Simulation summary

With GGA-PBEsol, we obtain for a neutral H interstitial defect in IrO2 (P4_2/mnm) (calculated in a cell of 24 atoms) a DOS near EF (about ±0.4 eV) of 0.439 states/eV per atom. Calculations on a neutral Ti-site vacancy (site 1 of 3) in Zr3Ta2Ti3Si8 (Pm) (calculated in a cell of 32 atoms) with r²SCAN yield an average nearest-neighbor outward relaxation at the defect site of -0.060 Å and a largest displacement magnitude among host-lattice atoms of 0.126 Å. Calculations on LaYPdCu (F-43m) with GGA-PBEsol yield a V/N of 22.1 Å³ per atom. With r²SCAN, we obtain for the (001) surface of SrRuPb2O6 (P21/c) (12.4 Å film) (remark: doubtful) a work function of 3.92 eV.